DFT results

am-InGaZnO4, Ga atom (bonded to 4 O; 3.33 Å from the defect) at an O vacancy holding two H (charge 0; as two H on metals; the missing O was bonded to 1 Ga and 3 Zn; nearest metals Zn at 1.7 Å, Zn at 1.9 Å, Zn at 2.5 Å, Ga at 3.1 Å and In at 3.4 Å) by HSE06 on r2SCAN geometries (remark: such values missed their lab check; a learned potential made the glass; the sign means little, as η is near 1) => quadrupole coupling C_Q of ⁷¹Ga -9.0 MHz